- Na3Ta2NbO9 in P-3m1: TPSS (remark: doubtful: it includes the strain energy of another functional's geometry) E_mix (ref. NaTaO3 and NaNbO3, both Pm-3m) 0.437 meV/atom